Calculated properties

Calculations on the (0001) surface of Bi2 Mg1 Te4 [R-3m, #166] with r2SCAN+rVV10 yield an E_vac − E_VBM of 5.4 eV.
Calculations on the (131) surface of Mg6 S5 Se1 [C2/m, #12] with r2SCAN meta-GGA yield an E_vac − E_VBM of 5.7 eV.
With r2SCAN+U+rVV10, we obtain for the (131) surface of orthorhombic Ni3(AsO4)2 an E_vac − E_VBM of 6.9 eV.
With r2SCAN+rVV10, we obtain for the (001) surface of Cs1 Te4 Y1 [P4/nbm, #125] an E_vac − E_VBM of 1.1 eV.
Calculations on the (110) surface of Li1 Na3 O5 W1 [P-1, #2] with r2SCAN meta-GGA yield an E_vac − E_VBM of 5.2 eV.
Calculations on the (111) surface of Cs2AgInCl6 double perovskite [Fm-3m, #225] with r2SCAN meta-GGA yield an E_vac − E_VBM of 6.2 eV.
With r2SCAN meta-GGA, we obtain for the (0001) surface of La6 O12 U1 [R-3, #148] an E_vac − E_VBM of 5.5 eV.
With r2SCAN meta-GGA, we obtain for the (110) surface of BiO2 [C2/c] an E_vac − E_VBM of 5.1 eV.
With r2SCAN+rVV10, we obtain for the (010) surface of Ag1 B1 Se2 [Cc, #9] an E_vac − E_VBM of 5.7 eV.
With r2SCAN+U, we obtain for the (01-12) surface of delafossite CuFeO2 an E_vac − E_VBM of 5.4 eV.
Calculations on the (010) surface of Ag2 Ba1 Ge1 Te4 [I222, #23] with r2SCAN meta-GGA yield an E_vac − E_VBM of 5.0 eV.
With r2SCAN+rVV10, we obtain for the (010) surface of wurtz-stannite Cu2CdSiS4 an E_vac − E_VBM of 5.3 eV.
Calculations on the (110) surface of Ba4SnSb [I4mm] with r2SCAN meta-GGA yield an E_vac − E_VBM of 1.9 eV.
With r2SCAN+rVV10, we obtain for the (001) surface of Bi1 F1 Se2 Sr1 [P4/nmm, #129] an E_vac − E_VBM of 5.4 eV.
With r2SCAN+rVV10, we obtain for the (100) surface of Ga2 Mg3 P4 [C2/c, #15] an E_vac − E_VBM of 4.3 eV.
Calculations on the (0001) surface of hexagonal ZnTiO3 with r2SCAN+rVV10 yield an E_vac − E_VBM of 6.6 eV.